Calculated properties

Q: What does HSE06 give for HgInF5 (Cmcm)?
A: The formation energy is -2.11 eV per atom.

Q: What does HSE06+D3 give for RbH2I (Pmmn) (on the lattice of CsH2I)?
A: The lowest optical phonon at the zone centre (negative if imaginary) is -162.2 cm⁻¹.

Q: What does SevenNet-0 (machine-learned potential) give for FeNi3Al4 (P4/mmm) (remark: without LO-TO splitting)?
A: The highest zone-center phonon is 337 cm⁻¹.

Q: What does SevenNet-l3i5 (machine-learned potential) give for Al2PSb (R3m, no. 160) (at a pressure of 4 GPa)?
A: The volume is 23.7 Å³ per atom.

Task: estimate the PET-OMAD-S (machine-learned potential) result for Rh2CdMgN2 (P4/mmm, no. 123).
Answer: formation energy 0.04 eV per atom

Q: What does rVV10 give for GeSe2 (germanium diselenide) (R-3m, no. 166) (in the HfSe2 lattice) (remark: without LO-TO splitting)?
A: The highest zone-center phonon is 236 cm⁻¹.

Task: estimate the PBEsol result for Ti2MoHfSi4 (Pm, no. 6).
Answer: formation energy -0.70 eV per atom

Q: What does PET-OMat-S (machine-learned potential) give for TiCu2STe2 (C2/m, no. 12)?
A: The volume is 22.2 Å³ per atom.

Q: What does HSE06+BSE give for ScNaAs2O7 (C2, no. 5)?
A: The binding energy of the lowest direct exciton is 1.043 eV, the energy of the lowest bright exciton is 4.877 eV and the refractive index at 589 nm with excitons is 1.881.

Task: estimate the HSEsol result for Ga6Ca (P4/mmm, no. 123).
Answer: density of states within about 0.2 eV of the Fermi level 0.245 states/eV per atom

Q: What does r2SCAN give for La6MoO12 (R-3) (at 6 GPa)?
A: The lattice constant a is 10.15 Å, the lattice constant c is 9.795 Å, the density is 6.387 g/cm³, the mean distance to the nearest neighbour is 2.167 Å, the shortest distance from Mo to its first shell of neighbours is 1.935 Å and the longest distance from Mo to its first shell of neighbours is 1.935 Å.

Q: What does HSE06 give for Ga3AgSc2 (Pmm2, no. 25) (at a pressure of 16 GPa)?
A: The density of states within about 0.2 eV of the Fermi level is 0.389 states/eV per atom.

Task: estimate the HSE06+D3 result for AlSBr (C2/m, no. 12).
Answer: calculated smallest direct gap 4.404 eV

Task: estimate the rVV10 result for PbAs2Te4 (R-3m, no. 166) (remark: without LO-TO splitting).
Answer: highest zone-center phonon 173 cm⁻¹

Task: estimate the PBEsol result for GaNaH (R-3m, no. 166).
Answer: formation energy -0.16 eV per atom

Q: What does MACE-MPA-0 (machine-learned potential) give for BiZnCsF6 (P312, no. 149) ((10-10)-plane biaxial strain: -1.5%)?
A: The energy relative to the unstrained cell is 0.871 meV/atom and the mean in-plane stress, positive in tension is -0.408 GPa.

Q: What does M06-SX give for cubic CsHgCl3 (Pm-3m) (remark: doubtful)?
A: The calculated band gap is 1.00 eV.

Task: estimate the HSE06 result for Pd4Si (Cmmm, no. 65).
Answer: elastic Debye temperature 316.8 K

Task: estimate the HSE06 result for Si2S3O (C2, no. 5) ((010)-plane biaxial strain: +2%).
Answer: volume 21.5 Å³ per atom

Task: estimate the HSE06 result for In2Te (R-3m).
Answer: density of states within about 0.2 eV of the Fermi level 0.294 states/eV per atom

Task: estimate the HSE06 result for CsO3Br (R3m, no. 160).
Answer: calculated band gap 5.88 eV

Task: estimate the PBEsol+SOC result for Ga3AgLa2 (P3m1, no. 156).
Answer: density of states within about 0.2 eV of the Fermi level 0.306 states/eV per atom

Task: estimate the HSE06 result for Ag2Y2SeS3 (Cm, no. 8).
Answer: formation energy -1.52 eV per atom

Q: What does HLE16 give for Sr2HfS4 (I4/mmm)?
A: The onset of strong absorption (10 per μm) is 2.362 eV, the reflectance at 589 nm is 24.91 %, the refractive index at 589 nm is 2.982, the extinction coefficient at 589 nm is 0.168, the refractive index at 193 nm is 2.277 and the extinction coefficient at 193 nm is 1.571.

Q: What does PBEsol give for LiKS (P4/nmm, no. 129)?
A: The shear modulus (Hill average) is 19.16 GPa, the Young's modulus (Hill average) is 47.53 GPa, the elastic constant C11 is 61.95 GPa, the elastic constant C12 is 12.19 GPa and the elastic constant C13 is 20.32 GPa.

Task: estimate the r2SCAN result for Zn2STe (P-4m2, no. 115).
Answer: density 5.057 g/cm³, mean distance to the nearest neighbour 2.445 Å, lattice constant a 4.081 Å, lattice constant c 5.727 Å and mean distance from the Zn site to its 2 nearest neighbours 2.394 Å

Task: estimate the PET-OMat-S (machine-learned potential) result for GeSiO4 (Cmmm, no. 65).
Answer: volume 8.9 Å³ per atom

Task: estimate the r2SCAN result for In4NPAs2 (P3m1) (remark: without LO-TO splitting).
Answer: highest zone-center phonon 499 cm⁻¹

Q: What does SCAN+rVV10 give for ZrMnZn4 (F-43m)?
A: The calculated band gap is 0.00 eV.

Task: estimate the r2SCAN result for Sc2LiO3H (Immm, no. 71).
Answer: volume 8.7 Å³ per atom

Q: What does MACE-MPA-0 (machine-learned potential) give for TaK3SeTe3 (R3m, no. 160) (+1.6% [1-100] uniaxial strain)?
A: The volume is 39.9 Å³ per atom.

Q: What does optB86b-vdW give for Ta2ZrHfGe2 (I4mm, no. 107) (+1% [110] uniaxial strain)?
A: The density of states within about 0.2 eV of the Fermi level is 0.473 states/eV per atom, the energy relative to the unstrained cell is 1.772 meV/atom and the uniaxial stress, positive in tension is 3.100 GPa.